Calculated properties

ordered In₀.₇₅Ga₀.₂₅P (space group P4̄3m); r²SCAN+rVV10; shear elastic modulus: 38 GPa; modulus of elasticity in tension: 98 GPa
La2CoH6 (space group Fm-3m); DFT-r2SCAN; shear elastic modulus: 29 GPa; modulus of elasticity in tension: 77 GPa
Sb₄Te₃ (space group R3̄m); r²SCAN+D4; shear elastic modulus: 21 GPa; modulus of elasticity in tension: 51 GPa
RuSi₄P₄ (space group P1); DFT-r2SCAN; shear elastic modulus: 96 GPa; modulus of elasticity in tension: 231 GPa
ZrNbCu (space group P4/nmm); DFT-r2SCAN; shear elastic modulus: 48 GPa; modulus of elasticity in tension: 130 GPa
Sc3TaH8 (space group I4/mmm); DFT-r2SCAN; shear elastic modulus: 72 GPa; modulus of elasticity in tension: 181 GPa
calcium indate (CaIn₂O₄) (space group Fd3̄m); r²SCAN+rVV10; shear elastic modulus: 40 GPa; modulus of elasticity in tension: 109 GPa
CdIn₂SiAs₄ (space group I4̄2m); DFT-r2SCAN; shear elastic modulus: 31 GPa; modulus of elasticity in tension: 81 GPa
InAlTe3 (space group Cm); r²SCAN+rVV10; shear elastic modulus: 16 GPa; modulus of elasticity in tension: 39 GPa
Fe₄Ni₃ (space group I4/mmm); DFT-r2SCAN; shear elastic modulus: 61 GPa; modulus of elasticity in tension: 165 GPa
scandium fluoride (ScF₃) (space group Pm3̄m); DFT-r2SCAN; shear elastic modulus: 44 GPa; modulus of elasticity in tension: 115 GPa
chromium(II,III) fluoride (Cr₂F₅) (space group C2/c); r²SCAN+U; shear elastic modulus: 33 GPa; modulus of elasticity in tension: 81 GPa
24R-silicon carbide (space group R3m); r²SCAN+rVV10; shear elastic modulus: 203 GPa; modulus of elasticity in tension: 470 GPa [measured: SiC (α, P63mc): shear modulus 178 GPa (ceramic, 298 K, sintered), Young's modulus 410 GPa (ceramic of density 3.10 g/cm3)]
KNaZn₃O₄ (space group Cm); DFT-r2SCAN; shear elastic modulus: 33 GPa; modulus of elasticity in tension: 87 GPa
Mn₂AlCr₃Se₈ (space group R3̄m); r²SCAN+rVV10; shear elastic modulus: 30 GPa; modulus of elasticity in tension: 80 GPa
TiV₂O₄ (space group Cmmm); r²SCAN+U; shear elastic modulus: 81 GPa; modulus of elasticity in tension: 200 GPa
NaCdVO₄ (space group Cmcm); DFT-r2SCAN; shear elastic modulus: 36 GPa; modulus of elasticity in tension: 95 GPa
Ni6AlSn (space group P4/mmm); DFT-r2SCAN; shear elastic modulus: 92 GPa; modulus of elasticity in tension: 238 GPa
B20-type manganese monogermanide; DFT-r2SCAN; shear elastic modulus: 57 GPa; modulus of elasticity in tension: 138 GPa
tephroite (manganese orthosilicate); r²SCAN+U; shear elastic modulus: 53 GPa; modulus of elasticity in tension: 140 GPa [measured: shear modulus 54.5 GPa (300 K, isotropic average)]
Nb₃Be₂ (space group P4/mbm); DFT-r2SCAN; shear elastic modulus: 78 GPa; modulus of elasticity in tension: 203 GPa
V3S4 (space group C2/m); r²SCAN+U; shear elastic modulus: 60 GPa; modulus of elasticity in tension: 145 GPa
CrOF (space group Pmmn); r²SCAN+U+rVV10; shear elastic modulus: 62 GPa; modulus of elasticity in tension: 149 GPa
VMnFe₄Si₂ (space group R3̄m); DFT-r2SCAN; shear elastic modulus: 140 GPa; modulus of elasticity in tension: 351 GPa
RaBiO₂Br (space group Cmcm); r²SCAN+rVV10; shear elastic modulus: 19 GPa; modulus of elasticity in tension: 50 GPa
iron diantimonide (FeSb₂) (space group Pnnm); DFT-r2SCAN; shear elastic modulus: 64 GPa; modulus of elasticity in tension: 152 GPa
Si₃As₄ (space group P4̄3m); DFT-r2SCAN; shear elastic modulus: 46 GPa; modulus of elasticity in tension: 113 GPa
schafarzikite-type NiSb₂O₄; r²SCAN+U; shear elastic modulus: 22 GPa; modulus of elasticity in tension: 59 GPa
antiperovskite Nd3SnN (space group Pm-3m); DFT-r2SCAN; shear elastic modulus: 54 GPa; modulus of elasticity in tension: 133 GPa
CaBiVO₅ (space group Pbca); r²SCAN+U; shear elastic modulus: 38 GPa; modulus of elasticity in tension: 98 GPa
TaBeB (space group P6̄m2); DFT-r2SCAN; shear elastic modulus: 239.6 GPa; modulus of elasticity in tension: 547 GPa
Ti3Mn2Ag (space group P4/mmm); DFT-r2SCAN; shear elastic modulus: 58 GPa; modulus of elasticity in tension: 155 GPa